First-principles data

LDA on r2SCAN geometries predicts that glide on (10$\bar{1}$0) with slip vector 1/3[$\bar{1}$2$\bar{1}$0] in hexagonal cadmium monosulfide (CdS) in P6$_3$mc (between atomic planes 2.40 Å apart) (remark: not checked against measurements) has a unstable stacking fault energy (also relaxed sideways) of 577 mJ/m².
B2GP-PLYP-D3(BJ)//ωB97X-D3(BJ) predicts that the gas-phase dissociative electron attachment e⁻ + C2H → CH⁻ + C (parent molecule: ethynyl radical) (remark: not checked against measurements) has a thermochemical threshold energy at 0 K of 6.30 eV.
RPBE//rev-vdW-DF2 gives HCOOH* → HCO* + OH* on CO-precovered Rh(111) (6.0 CO/nm²) (1.01 nm² cell) (remark: the barrier may be too high, as the path starts above the reactants' lowest state; any barrier to entering the layer is left out) an energy of the transition state relative to the gas-phase reactant of 0.86 eV.
r2SCAN + T-matrix and Boltzmann transport predicts that antimony-site boron (B$_{\mathrm{Sb}}$) in cubic aluminium antimonide (AlSb) in F$\bar{4}$3m (charge -2, no free-carrier scattering, 1e20 defects/cm³) (remark: this method missed its lab check on dopants that give free carriers; the defect's scattering is probably a little low) has a lattice thermal conductivity at 300 K (with only the defect's force-constant change) of 34.9 W/(m K).
RPBE predicts that a single Mo adatom on Co(0001) with 0.25 ML Bi substituted into the top layer (remark: the adatom is metastable, as it's lower once it enters or rearranges the surface; the added element's arrangement is assumed) has a distance to the nearest Co atom (at its lowest site) of 2.32 Å, a height above the clean surface's outermost atom (at its lowest site) of 0.52 Å, a Bader charge (at its lowest site) of 0.26 e and a magnitude of its Hirshfeld spin moment (at its lowest site) of 0.33 μB.
HISS + one-dimensional multiphonon theory with HSE06 coupling predicts that boron in an interstitial position (B$_{\mathrm{i}}$) in monoclinic hafnium(IV) oxide in P2$_1$/c (net spin 1 μB at charge -2 and 0 μB at charge -3, in a metastable form at charge -2) (remark: one charge is never the lowest (negative U); depends on where the coupling is taken; such values missed their lab check badly, and real capture can be far faster) has a direct multiphonon capture cross-section at 300 K (electron capture at charge -2) of 2.2e-19 cm².
PBEsol (partly with r2SCAN force constants) + T-matrix and Boltzmann transport gives magnesium in an interstitial position (Mg$_{\mathrm{i}}$) in α-aluminum(III) oxide (charge +2, no free-carrier scattering, 1e20 defects/cm³, averaged over directions) (remark: the same calculation in r2SCAN missed its lab check on dopants that give free carriers; the defect's scattering is probably a little low) a lattice thermal conductivity at 300 K (with only the defect's force-constant change, as if it had no mass) of 30.0 W/(m K).
harmonic transition-state theory on r2SCAN+rVV10//rev-vdW-DF2 gives the surface step Al(CH$_3$)$_3$Cl* + Rh(CO)$_2$* → Al(CH$_3$)$_2$Cl* + Rh(CH$_3$)(CO)$_2$* on the Al/Rh-terminated (110) face of RhAl (remark: the same calculation in rev-vdW-DF2 missed its lab check on barriers) a log10 of the backward rate constant in s⁻¹ (300 °C, per site at unit coverages) of 3.8.